Calculations on the CN/Si₁Ge₁/H stack (1.5E13 electrons/cm²) with our DFT code (LDA, charged gate) yield a Stark shift of the gap of -12 meV, a gate voltage of -2.21 V and a capacitance-equivalent thickness of 1.72 nm. Calculations on the H/Ge₁Si₂/H stack (1% compressive strain, 1.5E13 electrons/cm²) with Quantum ESPRESSO (PBE, charged gate) yield a Stark shift of the gap of 88 meV. Calculations on CH3|Si2|Br at +2% strain with 20×10¹² electrons per cm² with our DFT code (LDA, rigid bands) yield a Stark shift of the gap of -38 meV, a gate voltage of 2.96 V and a capacitance-equivalent thickness of 1.63 nm. With our DFT code (LDA, rigid bands), we obtain for H/Si₃Ge₃/H under 1% tensile strain at an electron density of 6×10¹² cm⁻² a Stark shift of the gap of -182 meV. With r2SCAN, we obtain for CN|Si1Ge1Si1|H at +1.4% strain with 25×10¹² holes per cm² a Stark shift of the gap of -4 meV, a gate voltage of -6.46 V and a capacitance-equivalent thickness of 1.79 nm. Calculations on p-type Cl/Si₂/CN (sheet carrier density 2e13 cm⁻², strain +2%) with our DFT code (LDA, rigid bands) yield a Stark shift of the gap of 3 meV, a gate voltage of -2.86 V and a capacitance-equivalent thickness of 1.52 nm. Calculations on CH3|Si1Ge2Si1|CH3 at +1% strain with 19×10¹² electrons per cm² with VASP (PBE, rigid bands) yield a Stark shift of the gap of -43 meV, a gate voltage of 3.37 V and a capacitance-equivalent thickness of 1.76 nm. Calculations on H|Ge2|Cl at +1.2% strain with 6×10¹² holes per cm² with Quantum ESPRESSO (PBE, charged gate) yield a Stark shift of the gap of -53 meV. Calculations on H|Ge4Si1|H at −1% strain with 15×10¹² holes per cm² with VASP (PBE, rigid bands) yield a Stark shift of the gap of 26 meV, a gate voltage of -0.747 V and a capacitance-equivalent thickness of 1.79 nm. Calculations on H/Si₂Ge₁/CH3 under 2% compressive strain with a hole density of 5×10¹² cm⁻² with VASP (PBE, rigid bands) yield a Stark shift of the gap of -100 meV and a capacitance-equivalent thickness of 1.85 nm. With our DFT code (LDA, charged gate), we obtain for H|Si1Ge1Si2|H at +3% strain with 11×10¹² electrons per cm² a Stark shift of the gap of 4 meV, a gate voltage of 1.26 V and a capacitance-equivalent thickness of 1.81 nm.